At the r²SCAN level, As$_{3}$Ca$_{2}$PPd$_{4}$ (P$\bar{4}$m2) shows an ε$_{2}$^inter(0.5 eV) of 60, an ε$_{2}$^inter(0.75 eV) of 54, an ε$_{2}$^inter(1 eV) of 36, an ε$_{2}$^inter(1.25 eV) of 31, an ε$_{2}$^inter(1.5 eV) of 22 and an ε$_{2}$^inter(2 eV) of 8.6.

According to r²SCAN, Y2ScZrO (P4/mmm) has an ε$_{2}$^inter(0.5 eV) of 36, an ε$_{2}$^inter(0.75 eV) of 26, an ε$_{2}$^inter(1 eV) of 26, an ε$_{2}$^inter(1.25 eV) of 25, an ε$_{2}$^inter(1.5 eV) of 23 and an ε$_{2}$^inter(2 eV) of 15.

At the r²SCAN level, Al$_{2}$Cu$_{4}$ScTi (P4/mmm) shows an ε$_{2}$^inter(3 eV) of 11 and an ε$_{2}$^inter(5 eV) of 13.

At the r²SCAN level, AlLaMg$_{11}$ (C2/m) shows an ε$_{2}$^inter(3 eV) of 8.0 and an ε$_{2}$^inter(5 eV) of 1.5.